compound	system	theory	d<sub>min</sub>(O-Rh) at the O solute [Å]	net atomic charge of the O solute (Bader) [e]	V<sub>Voronoi</sub> of the O solute [Å³]
fcc Rh Σ5 (001) twist grain boundary containing O	most favorable segregation site, 1 solute per 0.72 nm²	r²SCAN	1.97	-0.85	13.3